DFT results

amorphous InGaZnO4, O atom (bonded to 2 In and 2 Zn; 3.80 Å from the defect) at an O vacancy holding one H (charge -1; as H on metal; the missing O was bonded to 3 In and 1 Zn; nearest metals Zn at 1.6 Å, In at 2.0 Å, In at 2.3 Å, In at 2.5 Å and Ga at 3.6 Å) by HSE06 on r²SCAN geometries (remark: such values missed their lab check; a learned potential made the glass; metals trap two of the electrons, and in HSE06 such forms are almost never as stable as charge +1) → ¹⁷O quadrupolar coupling constant C_Q -1.47 MHz